Simulation summary

With ωB97X-D3(BJ), we obtain for gaseous S(OiPr)2⁻ (doublet, anion of: diisopropoxosulfur) a zero-point energy of 5.307 eV.
With rev-vdW-DF2, we obtain for the splitting of an adsorbed H2 molecule into 2 H adatoms on Cl-precovered Rh(211), Cl coverage 5.6 nm⁻² (surface cell area 1.07 nm²) a length of the breaking H-H bond at the TS of 1.15 Å, a magnitude of the TS imaginary frequency with the slab atoms held fixed of 717 cm^-1, a net Bader charge of the adsorbate at the transition state of 0.01 e and a ΔE_ZPE‡ for the forward reaction of -0.08 eV.
Calculations on the gas-phase abstraction ScCp2Cl + SiCl3 → ScCp2 + SiCl4 with PBE0-D3(BJ)//ωB97X-D3(BJ) (remark: the same calculation in ωB97M-V missed its lab check on activation energies; the saddle lies below the separated products) yield a 298 K activation enthalpy for the doublet channel measured from the separated-reactant asymptote of -60.1 kJ mol⁻¹.
With r²SCAN on HSE06 geometries, we obtain for Co on Ti's site in anatase TiO2 (space group I41/amd) (charge 0, spin 1/2, about C2v symmetry, nucleus: Ti with 6 O at 1.92 to 2.00 Å, 3.03 Å from the atom with the most spin, mean of 2 alike) (remark: a lower, rearranged state exists) a spin density integrated over the atom's Voronoi cell of 0.000 electrons.
Calculations on a surface Co atom (bonded to 9 Co, and to 2 C of the adsorbate; 0.1 Å above the adsorbate-free surface's top heavy atom) beside intact adsorbed CoCp2 on bare Co(0001) (coverage 1.19 per nm²) with RPBE ΔSCF on r²SCAN+rVV10 geometries (remark: its lab check passed, but had no case like this; partly dissociated, with a bond stretched by over 18%; at best metastable, as a reacted form is lower; about the mean of a spin-split line) yield an E_B(Co 2p3/2) − E_B(substrate Co 2p3/2) of -0.20 eV.
With PW6B95-D3(BJ)//ωB97X-D3(BJ), we obtain for the gas-phase protolysis InCp + CH3SH → In(CH3S) + CpH a ΔH_rxn at 298 K of 54.0 kJ mol⁻¹.
With optB88-vdW//rev-vdW-DF2, we obtain for the reaction (CH3)2NNH2* → CH3N(CH2)NH2* + H* on Ir(111) precovered with 1.9 (Cp) per nm² (1.61 nm² cell) (remark: the same calculation in rev-vdW-DF2 missed its lab check on clean surfaces' barriers; the layer has a lower arrangement that the search missed) a forward activation barrier from the adsorbed reactant of 0.89 eV.
Calculations on lanthanum interstitial in amorphous Ta40W35Si25 (relaxed from the largest voids, site-averaged) with PBEsol on r²SCAN geometries (remark: the same calculation in r2SCAN missed its lab check; a learned potential made the glass; the glass settled further at some sites; single hops understate the barrier to diffusion) yield an energy barrier of the most facile single hop of 3.06 eV and an E_sol(TS) of the lowest-barrier hop, ref. bulk La of 5.98 eV.
Calculations on polar orthorhombic (Pca21) HfO2 with Al on 3.12% of the cation sites and P on 3.12% of the cation sites (zero external stress, random alloy modelled by one Hf30AlPO64 SQS) with PBEsol (remark: not checked against measurements; a more distorted form of the stress-free polar phase is lower) yield an a-axis lattice parameter of 5.240 Å, a b-axis lattice parameter of 5.010 Å and a lattice parameter c of 5.040 Å.
Calculations on Cd_Al substitutional defect at a 90° Shockley partial with Sb core in cubic aluminum antimonide (space group F-43m) (Burgers vector 1/6⟨112⟩, line along ⟨110⟩, glide plane (111), core structure: glide set, with the double-period reconstruction, one defect per 17.5 Å of line) with r2SCAN (remark: this method missed its lab check in Si; includes the potential of a charged line, which depends on the cell) yield a segregation energy to the dislocation for charge state -1, sign chosen so that positive means attraction of 0.63 eV.
With DD-RSH-CAM, we obtain for a barium-on-lithium substitution (Ba_Li) in rhombohedral lithium niobate (space group R3c) a nearest-neighbour distance d_NN of Ba (neighbour: O), charge +1 of 2.38 Å, a magnitude of the Ba displacement from its lattice site for defect charge +1 of 0.53 Å, a nearest-neighbour distance d_NN of Ba (neighbour: O), charge 0 of 2.38 Å and a magnitude of the Ba displacement from its lattice site for defect charge 0 of 0.57 Å.
With r²SCAN on r²SCAN+rVV10 geometries, we obtain for a surface O atom (bonded to H and Ga; accepting an H bond from N, donating an H bond to O; level with the adsorbate-free surface's top heavy atom) beside reacted SiMe3(NMe2) (turned into C5H16NSi (with H from the slab, with no bond to the surface)) on GaN(0001) with 0.75 ML OH and 0.25 ML H2O together capping every top Ga atom (surface coverage 0.95 nm⁻²) (remark: the slab has an unscreened polarization field; the surface is metastable, as it has a lower form; other products may be lower) a ground-state Bader charge of O of -1.31 e and an atoms-in-molecules (AIM) charge on O with the core vacancy present and its charge counted of -0.81 e.
Calculations on the reaction In-O + H2 → In-H + H-O of one molecule with one In-O bond in InGaZnO4 glass (search over bonds of this kind, lowest result) with r²SCAN on r²SCAN+rVV10 geometries (remark: the same calculation in r2SCAN+rVV10 missed its lab check on reaction energies; a learned potential made the glass; the search is unsure in glasses with a metal; reducing the cations instead may be far more favourable; may be too high, as the bonds picked for it gave no value; includes a lasting rearrangement of the glass) yield a product-state energy with the free molecule plus empty glass as the zero of energy (negative = more stable) of 0.00 eV.
Calculations on the recoil ejection of HfCl from the surface of hydroxylated monoclinic HfO2(001), with 7.6 bridging OH per nm², then modified (OH replaced by Cl: 5.7 per nm²) (kick along the outward normal to the group HfCl as a whole with ligands that it shared with its neighbours, which has 4 Hf-O, 1 Hf-Cl and 1 Cl-Hf bonds to the surface and whose Hf lies 2.52 Å below the highest atom, 1.06 nm² cell at 0 K, one trajectory after a recoil of 13.77 eV, the departing fragment being the kicked atoms with any ligands that hung on them, less any that have broken away) with r²SCAN molecular dynamics (remark: may be off, as the trajectory didn't conserve energy well) yield a height of the departing fragment above its starting position at 14.8 fs of 0.51 Å, a height of the departing fragment above its starting position at 31.3 fs of 1.01 Å, a height of the departing fragment above its starting position at 50.8 fs of 1.52 Å, a height of the departing fragment above its starting position at 74.8 fs of 2.02 Å, a height of the departing fragment above its starting position at 106.3 fs of 2.52 Å and a height of the departing fragment above its starting position at 152.8 fs of 3.01 Å.
With HSE06 on r²SCAN geometries, we obtain for an O atom (bonded to 3 Ga; 3.17 Å from the defect) at an O vacancy holding one H (charge -1; as H on metal; the missing O was bonded to 1 Ga and 3 Zn; nearest metals Zn at 1.7 Å, Ga at 1.8 Å, Zn at 2.1 Å, Zn at 2.1 Å and Ga at 3.4 Å) in amorphous In-Ga-Zn-O (In:Ga:Zn = 1:3:6) (remark: such values missed their lab check; a learned potential made the glass; it may ionize in a larger cell; metals trap two of the electrons, and in HSE06 such forms are almost never as stable as charge +1) a ¹⁷O C_Q of 4.91 MHz.
With LAK on r²SCAN geometries, we obtain for an O atom (bonded to 2 Ga and 1 Zn; 2.61 Å from the defect) at interstitial H (charge -1; as H on metal; nearest metals Ga at 1.6 Å, Zn at 1.9 Å, Ga at 3.0 Å, Ga at 3.2 Å and Ga at 3.2 Å) in amorphous ternary oxide containing gallium and zinc in a mole ratio of 5 to 1 (remark: such values missed their lab check; a learned potential made the glass; usually not the lowest form at this charge) a ¹⁷O C_Q of 4.44 MHz.
Calculations on Ge on Ga's site with added H near the interface of Al2O3 on GaN(0001) (3.5 Å from the Al2O3/Ga-face GaN(0001) interface (interface 1), on the GaN side) with HSE06 (remark: one site in one model; shallow levels aren't counted; the passivant doesn't stay bonded at the defect; its depth differs with its charge) yield a q(E_F = E_VBM), GaN of 2 e and a q(E_F = E_CBM), GaN of 0.00 e.
Calculations on an O atom (bonded to 4 Zn; 3.06 Å from the defect) at an O vacancy holding one H (charge +1; as H on metal; the missing O was bonded to 1 In and 3 Zn; nearest metals Zn at 1.9 Å, Zn at 1.9 Å, In at 2.4 Å, Zn at 2.8 Å and In at 3.0 Å) in amorphous ternary oxide containing indium and zinc in a mole ratio of 1 to 2 with HSE06 on r²SCAN geometries (remark: such values missed their lab check; a learned potential made the glass; includes a lasting rearrangement of the glass) yield a ¹⁷O C_Q of 1.76 MHz.
With HISS, we obtain for interstitial O near the interfaces of the Hf0.5Zr0.5O2/SiO2/Si(001) structure (0.6 Å into the Si from interface 1, the upper (001) face of Si against SiO2, bonded to 2 Si at charge 0, bonded to 2 Si at charge -2) (remark: one site in one model; a metastable level in HSE06; its rebonding leaves an atom further out short of a bond; not converged with the cell's size; its depth differs with its charge; the same calculation in HSE06 missed its lab check) an E_t − E_v (-1/-2), Si of 1.18 eV.
Calculations on a Ga atom (bonded to 4 O at 1.78 to 1.87 Å) (the higher in coupling of 2 such) in amorphous In-Ga-Zn-O (In:Ga:Zn = 1:4:1) (sample 5, generated by quenching, no defect introduced) with HSE06 on r²SCAN geometries (remark: such values missed their lab check; a learned potential made the glass) yield a ⁷¹Ga quadrupole coupling C_Q (eQV_zz/h) of -21.9 MHz.
Calculations on an ordered monolayer of the amine C8H19N (R-NH2 → RNH2*, R = octyl) on Au(111) (clean surface) with rev-vdW-DF2 (remark: not checked against measurements; without the herringbone reconstruction; a small difference, which magnifies errors; at one density or more, not every molecule is bonded to the surface) yield a differential reaction energy per molecule from 3.92 to 4.58 molecules/nm² (negative = favorable) of -0.4 eV and a differential reaction energy per molecule from 4.58 to 5.49 molecules/nm² (negative = favorable) of -1.7 eV.
Calculations on the elementary step Al(CH3)Cl* → Al(CH3)* + Cl* on the Al/Cu-terminated θ-CuAl2(101) surface with r²SCAN+rVV10//rev-vdW-DF2 (remark: the same calculation in rev-vdW-DF2 missed its lab check) yield a forward activation barrier from the adsorbed reactant of 0.22 eV.
With r²SCAN+rVV10, we obtain for NaTaO3 in its perovskite form ((110) film at +2% biaxial strain, space group Pna21) (remark: not checked against measurements) an effective coordination number of Ta of 6, a maximum Ta displacement from the ideal position of 0.05 Å and a maximum O displacement from the ideal position of 0.42 Å.
Calculations on a bilayer of GaSe-type GaInSe2 (Se-Ga-In-Se from the bottom) with its upper layer shifted 5/6 of the cell's long diagonal from AbbA AccA stacking (sites lettered from the bottom, anions in capitals, AbbA BaaB is at 1/3) with r²SCAN+rVV10 (remark: not checked against measurements) yield a ΔE w.r.t. AbbA BaaB stacking of 47.38 meV per unit cell, a vertical distance between the nearest atomic planes of adjacent layers of 3.612 Å and a ΔV (top vacuum − bottom vacuum) of -471.6 mV.
Calculations on a Ga atom (bonded to 4 O; 3.67 Å from the defect) at an O vacancy (charge +2; the missing O was bonded to 3 Zn; nearest metals Zn at 1.8 Å, Zn at 1.9 Å, Ga at 3.0 Å, Ga at 3.1 Å and Ga at 3.2 Å) in amorphous ternary oxide containing gallium and zinc in a mole ratio of 1 to 2 with HSE06 on r²SCAN geometries (remark: such values missed their lab check; a learned potential made the glass; includes a lasting rearrangement of the glass; the sign means little, as η is near 1) yield a ⁷¹Ga quadrupole coupling C_Q (eQV_zz/h) of -20.9 MHz.
With HISS, we obtain for a near-interface H interstitial at Al2SiO5 on GaN(0001) (depth 3.3 Å in a-Al2SiO5 from interface 2 (N-face GaN (000-1) against Al2SiO5), coordinated by 1 O at q = +1, by 2 Al at q = -1, E_F = E_VBM(GaN), H2-molecule reference) (remark: one site in one model; not checked against measurements) a ΔE_f, charge state +1 of -3.20 eV and a ΔE_f, charge state 0 of 2.43 eV.
Calculations on the reaction O-Si(SiCl3)Cl2* + H2 → O-SiH(SiCl3)Cl* + HCl (co-reactant's ligand exchange; following O-H* + Si2Cl6 → O-Si(SiCl3)Cl2* + HCl; the grafted Si is bonded to one O of the surface; SiCl3 = trichlorosilyl) on (101) surface of α-cristobalite SiO2 with 4.9 Q³ silanols per nm² (1.63 nm² supercell) with HSE06-D3(BJ)//r²SCAN+rVV10 yield a calculated electronic gap of the thin slab model with its surface states prior to the reaction step of 6.80 eV, an E_HOMO − E_vac of the slab before the reaction step of -8.33 eV, a vacuum-aligned lowest empty level of the slab before the surface reaction of -1.53 eV, a calculated HOMO–LUMO gap of the thin slab at the TS (including surface states) of 5.54 eV, a calculated band gap of the thin slab after the reaction step (surface states included, any gas-phase product removed) of 6.45 eV and an energy of the slab's highest occupied state with respect to vacuum after reaction and desorption of any gaseous byproduct of -7.99 eV.
Calculations on NH2 on an otherwise clean Cu(110) surface (intact molecule, surface coverage 0.93 nm^-2) with r²SCAN+rVV10 yield a slab deformation energy of 0.10 eV, a ΔE_def of the adsorbate of 0.03 eV, an interaction energy (E_int) of the distorted fragments, adsorbate and surface of -3.21 eV, a nonlocal correlation contribution to the adsorption energy (dispersion) of -0.13 eV, an adsorption ΔZPE of 0.19 eV and a highest-frequency harmonic mode of the adsorbate of 3569 cm^-1.
Calculations on a surface Pt atom (bonded to 9 Pt, and to As of the adsorbate; 0.1 Å above the adsorbate-free surface's top heavy atom; one of 2 alike) beside reacted AsH3 (split into As (on Pt) and 3 × H (on Pt)) on adsorbate-free Pt (111) facet (surface coverage 0.94 nm⁻²) with PBEsol ΔSCF on r²SCAN+rVV10 geometries (remark: its lab check passed, but had no case like this; other products may be lower) yield a Pt 4f7/2 binding energy (referenced to the Fermi level, calibrated to one measured line) of 71.31 eV and an E_B(Pt 4f7/2) − E_B(substrate Pt 4f7/2) of 0.25 eV.
With r²SCAN+rVV10, we obtain for Mg/Si co-substituted AlN in the layered hexagonal phase, kept flat, with cation-site fractions of 8.33% and 8.33%, respectively (on a wurtzite-phase (0001) template at +2% epitaxial strain, single quasirandom Al40Mg4Si4N48 supercell) an average Bader charge per Al atom of 2.53 e, an average Bader charge per Mg atom of 1.70 e, an average Bader charge per Si atom of 3.18 e and an average Bader charge per N atom of -2.51 e.
With RPBE + transition-state theory with a kT/h prefactor, we obtain for a near-interface Si dangling bond with three C neighbours in SiO2 on the polar 4H-SiC surfaces (0.8 Å into the 4H-SiC from interface 1, the Si face, (0001), of 4H-SiC against SiO2, total charge 0, reaction: Si-F → bare Si + F in a nearby bond) (remark: one path at one site in one model; the bonds that change differ from those named; not checked against measurements) a log₁₀ of the forward reaction rate constant, s⁻¹, at 125 °C of -7.0, a log₁₀ of the forward reaction rate constant, s⁻¹, at 400 °C of 1.4, a lg k_r at 125 °C, k_r in s⁻¹ of 9.5 and a lg k_r at 400 °C, k_r in s⁻¹ of 11.1.
Calculations on the etch step (*Ge)2(*GeH)Ge• + CH3F(g) → (*Ge)2(*GeH)GeF + CH3(g) (the dangling bond taking F from CH3F) on hydrogen-passivated Ge(100)-2×1 surface with one hydrogen atom on each dimer atom (1.28 nm² surface cell) with r²SCAN+rVV10 yield a barrier ZPE correction (referenced to the adsorbed initial state) of -0.11 eV, a ZPE(TS) − ZPE(separated reactants) of -0.09 eV, a ΔZPE_ads (before reaction) of 0.02 eV and a vibrational zero-point energy of the separated products relative to that of the separated reactants of -0.19 eV.